Calculated properties

When gaseous HfCl2(OEt) (name: dichloro(ethoxo)hafnium) is calculated with binary-encounter-Bethe (BEB) theory on Hartree-Fock orbitals with an ωB97M-V threshold (remark: not checked against measurements; Hartree-Fock's electronic state may differ from DFT's), the total electron-impact ionization cross section at 50 eV is 15.7 Å², the total electron-impact ionization cross section at 70 eV is 16.7 Å², the total electron-impact ionization cross section at 100 eV is 16.3 Å², the total electron-impact ionization cross section at 200 eV is 12.9 Å², the total electron-impact ionization cross section at 500 eV is 7.61 Å² and the total electron-impact ionization cross section at 1000 eV is 4.61 Å². We ran binary-encounter-Bethe (BEB) theory on Hartree-Fock orbitals with an ωB97M-V threshold on gaseous Ni(CO)(N2) (name: carbonyl(dinitrogen)nickel) (remark: not checked against measurements; its ionization threshold is unsure; Hartree-Fock's electronic state may differ from DFT's) and found that its total electron-impact ionization cross section at 50 eV is 7.25 Å², its total electron-impact ionization cross section at 70 eV is 8.31 Å², its total electron-impact ionization cross section at 100 eV is 8.78 Å², its total electron-impact ionization cross section at 200 eV is 8.08 Å², its total electron-impact ionization cross section at 500 eV is 5.48 Å² and its total electron-impact ionization cross section at 1000 eV is 3.56 Å². We ran binary-encounter-Bethe (BEB) theory on Hartree-Fock orbitals with an ωB97M-V threshold on gaseous RuH(PF3)2 (name: hydridobis(trifluorophosphine)ruthenium) (remark: not checked against measurements; Hartree-Fock's electronic state may differ from DFT's) and found that its total electron-impact ionization cross section at 50 eV is 12.8 Å², its total electron-impact ionization cross section at 70 eV is 14.7 Å², its total electron-impact ionization cross section at 100 eV is 15.4 Å², its total electron-impact ionization cross section at 200 eV is 13.7 Å², its total electron-impact ionization cross section at 500 eV is 8.89 Å² and its total electron-impact ionization cross section at 1000 eV is 5.62 Å². We ran binary-encounter-Bethe (BEB) theory on Hartree-Fock orbitals with an ωB97M-V threshold on gaseous AlH(NiPr2) (name: (diisopropylamido)hydridoaluminium) (remark: not checked against measurements) and found that its total electron-impact ionization cross section at 50 eV is 20.5 Å², its total electron-impact ionization cross section at 70 eV is 21.5 Å², its total electron-impact ionization cross section at 100 eV is 20.8 Å², its total electron-impact ionization cross section at 200 eV is 16.2 Å², its total electron-impact ionization cross section at 500 eV is 9.41 Å² and its total electron-impact ionization cross section at 1000 eV is 5.67 Å². We ran binary-encounter-Bethe (BEB) theory on Hartree-Fock orbitals with an ωB97M-V threshold on gaseous SiH(OMe)2 (name: hydridodimethoxosilicon) (remark: not checked against measurements) and found that its total electron-impact ionization cross section at 50 eV is 10.6 Å², its total electron-impact ionization cross section at 70 eV is 11.5 Å², its total electron-impact ionization cross section at 100 eV is 11.4 Å², its total electron-impact ionization cross section at 200 eV is 9.30 Å², its total electron-impact ionization cross section at 500 eV is 5.56 Å² and its total electron-impact ionization cross section at 1000 eV is 3.40 Å². When gaseous RuCp2 (name: bis(cyclopentadienyl)ruthenium) is calculated with binary-encounter-Bethe (BEB) theory on Hartree-Fock orbitals with an ωB97M-V threshold (remark: not checked against measurements; Hartree-Fock's electronic state may differ from DFT's), the total electron-impact ionization cross section at 50 eV is 27.0 Å², the total electron-impact ionization cross section at 70 eV is 28.2 Å², the total electron-impact ionization cross section at 100 eV is 27.4 Å², the total electron-impact ionization cross section at 200 eV is 21.7 Å², the total electron-impact ionization cross section at 500 eV is 12.7 Å² and the total electron-impact ionization cross section at 1000 eV is 7.72 Å². We ran binary-encounter-Bethe (BEB) theory on Hartree-Fock orbitals with an ωB97M-V threshold on gaseous MoCpH (name: (cyclopentadienyl)hydridomolybdenum) (remark: not checked against measurements; Hartree-Fock's electronic state may differ from DFT's; a ground state's spin is unsure) and found that its total electron-impact ionization cross section at 50 eV is 16.1 Å², its total electron-impact ionization cross section at 70 eV is 16.8 Å², its total electron-impact ionization cross section at 100 eV is 16.2 Å², its total electron-impact ionization cross section at 200 eV is 12.7 Å², its total electron-impact ionization cross section at 500 eV is 7.45 Å² and its total electron-impact ionization cross section at 1000 eV is 4.51 Å². When gaseous GaMe2(Me-amd) (name: (N,N'-dimethylacetamidinato)dimethylgallium) is calculated with binary-encounter-Bethe (BEB) theory on Hartree-Fock orbitals with an ωB97M-V threshold (remark: not checked against measurements), the total electron-impact ionization cross section at 50 eV is 21.4 Å², the total electron-impact ionization cross section at 70 eV is 22.8 Å², the total electron-impact ionization cross section at 100 eV is 22.4 Å², the total electron-impact ionization cross section at 200 eV is 18.0 Å², the total electron-impact ionization cross section at 500 eV is 10.8 Å² and the total electron-impact ionization cross section at 1000 eV is 6.66 Å². We ran binary-encounter-Bethe (BEB) theory on Hartree-Fock orbitals with an ωB97M-V threshold on gaseous Ge(NHMe)(NEtMe) (name: (ethylmethylamido)(methylamido)germanium) (remark: not checked against measurements) and found that its total electron-impact ionization cross section at 50 eV is 18.8 Å², its total electron-impact ionization cross section at 70 eV is 19.7 Å², its total electron-impact ionization cross section at 100 eV is 19.0 Å², its total electron-impact ionization cross section at 200 eV is 14.8 Å², its total electron-impact ionization cross section at 500 eV is 8.60 Å² and its total electron-impact ionization cross section at 1000 eV is 5.19 Å². We ran binary-encounter-Bethe (BEB) theory on Hartree-Fock orbitals with an ωB97M-V threshold on gaseous BiMe2 (name: dimethylbismuth) (remark: not checked against measurements) and found that its total electron-impact ionization cross section at 50 eV is 11.3 Å², its total electron-impact ionization cross section at 70 eV is 11.3 Å², its total electron-impact ionization cross section at 100 eV is 10.5 Å², its total electron-impact ionization cross section at 200 eV is 7.86 Å², its total electron-impact ionization cross section at 500 eV is 4.40 Å² and its total electron-impact ionization cross section at 1000 eV is 2.61 Å². We ran binary-encounter-Bethe (BEB) theory on Hartree-Fock orbitals with an ωB97M-V threshold on gaseous Co(EtCp) (name: (ethylcyclopentadienyl)cobalt) (remark: not checked against measurements; Hartree-Fock's electronic state may differ from DFT's) and found that its total electron-impact ionization cross section at 50 eV is 17.0 Å², its total electron-impact ionization cross section at 70 eV is 18.1 Å², its total electron-impact ionization cross section at 100 eV is 17.8 Å², its total electron-impact ionization cross section at 200 eV is 14.5 Å², its total electron-impact ionization cross section at 500 eV is 8.81 Å² and its total electron-impact ionization cross section at 1000 eV is 5.44 Å². When gaseous Ir(C2H4)2 (name: bis(ethylene)iridium) is calculated with binary-encounter-Bethe (BEB) theory on Hartree-Fock orbitals with an ωB97M-V threshold (remark: not checked against measurements; Hartree-Fock's electronic state may differ from DFT's), the total electron-impact ionization cross section at 50 eV is 16.5 Å², the total electron-impact ionization cross section at 70 eV is 17.2 Å², the total electron-impact ionization cross section at 100 eV is 16.7 Å², the total electron-impact ionization cross section at 200 eV is 13.2 Å², the total electron-impact ionization cross section at 500 eV is 7.75 Å² and the total electron-impact ionization cross section at 1000 eV is 4.70 Å². When gaseous Si(NHtBu) (name: (tert-butylamido)silicon) is calculated with binary-encounter-Bethe (BEB) theory on Hartree-Fock orbitals with an ωB97M-V threshold (remark: not checked against measurements), the total electron-impact ionization cross section at 50 eV is 15.9 Å², the total electron-impact ionization cross section at 70 eV is 16.5 Å², the total electron-impact ionization cross section at 100 eV is 15.8 Å², the total electron-impact ionization cross section at 200 eV is 12.3 Å², the total electron-impact ionization cross section at 500 eV is 7.07 Å² and the total electron-impact ionization cross section at 1000 eV is 4.25 Å². We ran binary-encounter-Bethe (BEB) theory on Hartree-Fock orbitals with an ωB97M-V threshold on gaseous Mo(NtBu)2(NMe2) (name: bis(tert-butylimido)(dimethylamido)molybdenum) (remark: not checked against measurements; Hartree-Fock's electronic state may differ from DFT's) and found that its total electron-impact ionization cross section at 50 eV is 34.3 Å², its total electron-impact ionization cross section at 70 eV is 36.6 Å², its total electron-impact ionization cross section at 100 eV is 35.9 Å², its total electron-impact ionization cross section at 200 eV is 28.8 Å², its total electron-impact ionization cross section at 500 eV is 17.0 Å² and its total electron-impact ionization cross section at 1000 eV is 10.3 Å². We ran binary-encounter-Bethe (BEB) theory on Hartree-Fock orbitals with an ωB97M-V threshold on gaseous BMe(NMe2) (name: (dimethylamido)(methyl)boron) (remark: not checked against measurements) and found that its total electron-impact ionization cross section at 50 eV is 12.0 Å², its total electron-impact ionization cross section at 70 eV is 12.7 Å², its total electron-impact ionization cross section at 100 eV is 12.3 Å², its total electron-impact ionization cross section at 200 eV is 9.69 Å², its total electron-impact ionization cross section at 500 eV is 5.66 Å² and its total electron-impact ionization cross section at 1000 eV is 3.42 Å². We ran binary-encounter-Bethe (BEB) theory on Hartree-Fock orbitals with an ωB97M-V threshold on gaseous ZrH2 (name: zirconium dihydride) (remark: not checked against measurements; Hartree-Fock's electronic state may differ from DFT's) and found that its total electron-impact ionization cross section at 50 eV is 7.00 Å², its total electron-impact ionization cross section at 70 eV is 6.84 Å², its total electron-impact ionization cross section at 100 eV is 6.28 Å², its total electron-impact ionization cross section at 200 eV is 4.65 Å², its total electron-impact ionization cross section at 500 eV is 2.61 Å² and its total electron-impact ionization cross section at 1000 eV is 1.56 Å². We ran binary-encounter-Bethe (BEB) theory on Hartree-Fock orbitals with an ωB97M-V threshold on gaseous RuMe3 (name: trimethylruthenium) (remark: not checked against measurements; Hartree-Fock's electronic state may differ from DFT's) and found that its total electron-impact ionization cross section at 50 eV is 14.4 Å², its total electron-impact ionization cross section at 70 eV is 15.1 Å², its total electron-impact ionization cross section at 100 eV is 14.7 Å², its total electron-impact ionization cross section at 200 eV is 11.7 Å², its total electron-impact ionization cross section at 500 eV is 6.86 Å² and its total electron-impact ionization cross section at 1000 eV is 4.17 Å². We ran binary-encounter-Bethe (BEB) theory on Hartree-Fock orbitals with an ωB97M-V threshold on gaseous TiCpF2 (name: (cyclopentadienyl)difluorotitanium) (remark: not checked against measurements; Hartree-Fock's electronic state may differ from DFT's) and found that its total electron-impact ionization cross section at 50 eV is 13.5 Å², its total electron-impact ionization cross section at 70 eV is 14.8 Å², its total electron-impact ionization cross section at 100 eV is 14.9 Å², its total electron-impact ionization cross section at 200 eV is 12.5 Å², its total electron-impact ionization cross section at 500 eV is 7.69 Å² and its total electron-impact ionization cross section at 1000 eV is 4.76 Å². When gaseous HfCp2Br (name: bromobis(cyclopentadienyl)hafnium) is calculated with binary-encounter-Bethe (BEB) theory on Hartree-Fock orbitals with an ωB97M-V threshold (remark: not checked against measurements; Hartree-Fock's electronic state may differ from DFT's), the total electron-impact ionization cross section at 50 eV is 28.8 Å², the total electron-impact ionization cross section at 70 eV is 30.0 Å², the total electron-impact ionization cross section at 100 eV is 28.8 Å², the total electron-impact ionization cross section at 200 eV is 22.4 Å², the total electron-impact ionization cross section at 500 eV is 13.0 Å² and the total electron-impact ionization cross section at 1000 eV is 7.85 Å². When gaseous Rh(NH2)(chd) (name: amido(1,3-cyclohexadiene)rhodium) is calculated with binary-encounter-Bethe (BEB) theory on Hartree-Fock orbitals with an ωB97M-V threshold (remark: not checked against measurements; Hartree-Fock's electronic state may differ from DFT's), the total electron-impact ionization cross section at 50 eV is 20.8 Å², the total electron-impact ionization cross section at 70 eV is 22.1 Å², the total electron-impact ionization cross section at 100 eV is 21.7 Å², the total electron-impact ionization cross section at 200 eV is 17.5 Å², the total electron-impact ionization cross section at 500 eV is 10.4 Å² and the total electron-impact ionization cross section at 1000 eV is 6.34 Å². When gaseous MnCl(CO) (name: carbonylchloromanganese) is calculated with binary-encounter-Bethe (BEB) theory on Hartree-Fock orbitals with an ωB97M-V threshold (remark: not checked against measurements; Hartree-Fock's electronic state may differ from DFT's), the total electron-impact ionization cross section at 50 eV is 8.23 Å², the total electron-impact ionization cross section at 70 eV is 8.84 Å², the total electron-impact ionization cross section at 100 eV is 8.79 Å², the total electron-impact ionization cross section at 200 eV is 7.31 Å², the total electron-impact ionization cross section at 500 eV is 4.52 Å² and the total electron-impact ionization cross section at 1000 eV is 2.81 Å². We ran binary-encounter-Bethe (BEB) theory on Hartree-Fock orbitals with an ωB97M-V threshold on gaseous BMe2 (name: dimethylboron) (remark: not checked against measurements) and found that its total electron-impact ionization cross section at 50 eV is 7.86 Å², its total electron-impact ionization cross section at 70 eV is 8.20 Å², its total electron-impact ionization cross section at 100 eV is 7.86 Å², its total electron-impact ionization cross section at 200 eV is 6.09 Å², its total electron-impact ionization cross section at 500 eV is 3.51 Å² and its total electron-impact ionization cross section at 1000 eV is 2.11 Å². When gaseous MoO(OMe) (name: methoxooxomolybdenum) is calculated with binary-encounter-Bethe (BEB) theory on Hartree-Fock orbitals with an ωB97M-V threshold (remark: not checked against measurements; Hartree-Fock's electronic state may differ from DFT's), the total electron-impact ionization cross section at 50 eV is 9.11 Å², the total electron-impact ionization cross section at 70 eV is 9.91 Å², the total electron-impact ionization cross section at 100 eV is 9.93 Å², the total electron-impact ionization cross section at 200 eV is 8.29 Å², the total electron-impact ionization cross section at 500 eV is 5.07 Å² and the total electron-impact ionization cross section at 1000 eV is 3.13 Å². When gaseous SnMe2I (name: iododimethyltin) is calculated with binary-encounter-Bethe (BEB) theory on Hartree-Fock orbitals with an ωB97M-V threshold (remark: not checked against measurements), the total electron-impact ionization cross section at 50 eV is 15.3 Å², the total electron-impact ionization cross section at 70 eV is 15.3 Å², the total electron-impact ionization cross section at 100 eV is 14.2 Å², the total electron-impact ionization cross section at 200 eV is 10.5 Å², the total electron-impact ionization cross section at 500 eV is 5.84 Å² and the total electron-impact ionization cross section at 1000 eV is 3.47 Å². We ran binary-encounter-Bethe (BEB) theory on Hartree-Fock orbitals with an ωB97M-V threshold on gaseous InMe(NiPr2) (name: (diisopropylamido)(methyl)indium) (remark: not checked against measurements) and found that its total electron-impact ionization cross section at 50 eV is 23.8 Å², its total electron-impact ionization cross section at 70 eV is 25.3 Å², its total electron-impact ionization cross section at 100 eV is 24.7 Å², its total electron-impact ionization cross section at 200 eV is 19.7 Å², its total electron-impact ionization cross section at 500 eV is 11.7 Å² and its total electron-impact ionization cross section at 1000 eV is 7.14 Å². When gaseous SnH3(NEt2) (name: (diethylamido)trihydridotin) is calculated with binary-encounter-Bethe (BEB) theory on Hartree-Fock orbitals with an ωB97M-V threshold (remark: not checked against measurements), the total electron-impact ionization cross section at 50 eV is 17.1 Å², the total electron-impact ionization cross section at 70 eV is 18.0 Å², the total electron-impact ionization cross section at 100 eV is 17.3 Å², the total electron-impact ionization cross section at 200 eV is 13.5 Å², the total electron-impact ionization cross section at 500 eV is 7.77 Å² and the total electron-impact ionization cross section at 1000 eV is 4.68 Å². When gaseous InEt2 (name: diethylindium) is calculated with binary-encounter-Bethe (BEB) theory on Hartree-Fock orbitals with an ωB97M-V threshold (remark: not checked against measurements), the total electron-impact ionization cross section at 50 eV is 15.2 Å², the total electron-impact ionization cross section at 70 eV is 16.0 Å², the total electron-impact ionization cross section at 100 eV is 15.4 Å², the total electron-impact ionization cross section at 200 eV is 12.2 Å², the total electron-impact ionization cross section at 500 eV is 7.26 Å² and the total electron-impact ionization cross section at 1000 eV is 4.43 Å². We ran binary-encounter-Bethe (BEB) theory on Hartree-Fock orbitals with an ωB97M-V threshold on gaseous MoCp(OH)2 (name: (cyclopentadienyl)dihydroxomolybdenum) (remark: not checked against measurements; Hartree-Fock's electronic state may differ from DFT's; a ground state's spin is unsure) and found that its total electron-impact ionization cross section at 50 eV is 17.5 Å², its total electron-impact ionization cross section at 70 eV is 18.9 Å², its total electron-impact ionization cross section at 100 eV is 18.7 Å², its total electron-impact ionization cross section at 200 eV is 15.2 Å², its total electron-impact ionization cross section at 500 eV is 9.14 Å² and its total electron-impact ionization cross section at 1000 eV is 5.59 Å². When gaseous HfH(NMe2)2 (name: bis(dimethylamido)hydridohafnium) is calculated with binary-encounter-Bethe (BEB) theory on Hartree-Fock orbitals with an ωB97M-V threshold (remark: not checked against measurements; Hartree-Fock's electronic state may differ from DFT's), the total electron-impact ionization cross section at 50 eV is 19.8 Å², the total electron-impact ionization cross section at 70 eV is 20.8 Å², the total electron-impact ionization cross section at 100 eV is 20.1 Å², the total electron-impact ionization cross section at 200 eV is 15.9 Å², the total electron-impact ionization cross section at 500 eV is 9.27 Å² and the total electron-impact ionization cross section at 1000 eV is 5.61 Å². We ran binary-encounter-Bethe (BEB) theory on Hartree-Fock orbitals with an ωB97M-V threshold on gaseous Y(OMe) (name: methoxoyttrium) (remark: not checked against measurements; Hartree-Fock's electronic state may differ from DFT's) and found that its total electron-impact ionization cross section at 50 eV is 10.3 Å², its total electron-impact ionization cross section at 70 eV is 10.2 Å², its total electron-impact ionization cross section at 100 eV is 9.53 Å², its total electron-impact ionization cross section at 200 eV is 7.30 Å², its total electron-impact ionization cross section at 500 eV is 4.22 Å² and its total electron-impact ionization cross section at 1000 eV is 2.55 Å². We ran binary-encounter-Bethe (BEB) theory on Hartree-Fock orbitals with an ωB97M-V threshold on gaseous In(dmae) (name: (2-dimethylaminoethoxo)indium) (remark: not checked against measurements) and found that its total electron-impact ionization cross section at 50 eV is 16.5 Å², its total electron-impact ionization cross section at 70 eV is 17.7 Å², its total electron-impact ionization cross section at 100 eV is 17.5 Å², its total electron-impact ionization cross section at 200 eV is 14.4 Å², its total electron-impact ionization cross section at 500 eV is 8.71 Å² and its total electron-impact ionization cross section at 1000 eV is 5.36 Å². We ran binary-encounter-Bethe (BEB) theory on Hartree-Fock orbitals with an ωB97M-V threshold on gaseous V(OH) (name: hydroxovanadium) (remark: not checked against measurements; Hartree-Fock's electronic state may differ from DFT's) and found that its total electron-impact ionization cross section at 50 eV is 5.69 Å², its total electron-impact ionization cross section at 70 eV is 5.91 Å², its total electron-impact ionization cross section at 100 eV is 5.78 Å², its total electron-impact ionization cross section at 200 eV is 4.78 Å², its total electron-impact ionization cross section at 500 eV is 2.96 Å² and its total electron-impact ionization cross section at 1000 eV is 1.84 Å².